Q: What does hybrid DFT (HSE06) give for Ba2BiTaO6 [R-3]?
A: The net spin moment is 0.00 μ_B/atom.

Q: What does DFT (r2SCAN) give for InPF6 [R-3]?
A: The net spin moment is 0.00 μ_B/atom.

Q: What does DFT (r2SCAN) give for Hf4Zr2Sn3N4 [P3m1, No. 156]?
A: The net spin moment is 0.00 μ_B/atom.

Q: What does DFT (r2SCAN) give for Mg3BeTe4 [Pmn21, No. 31]?
A: The net spin moment is 0.00 μ_B/atom.

Q: What does DFT (r2SCAN) give for Ga2Si3O9 [P-1]?
A: The net spin moment is 0.00 μ_B/atom.

Q: What does DFT (r2SCAN) give for SrMg30B42 [P-62m, No. 189]?
A: The net spin moment is 0.00 μ_B/atom.

Q: What does hybrid DFT (HSE06) give for wurtzite aluminum monophosphide?
A: The net spin moment is 0.00 μ_B/atom.

Q: What does r2SCAN+rVV10 give for germanium(IV) oxide [P-3m1, No. 164]?
A: The net spin moment is 0.00 μ_B/atom.

Q: What does DFT (r2SCAN) give for TaNb2O6 [P21/c, No. 14]?
A: The net spin moment is 0.00 μ_B/atom.

Task: estimate the DFT (r2SCAN) result for Lu2Mn3O6 [P-1, No. 2].
Answer: net spin moment 0.00 μ_B/atom

Q: What does DFT (r2SCAN) give for BeGa2O4 [Fd-3m, No. 227]?
A: The net spin moment is 0.00 μ_B/atom.

Task: estimate the DFT (r2SCAN) result for In4HfRu(BO3)6 [P-1].
Answer: net spin moment 0.00 μ_B/atom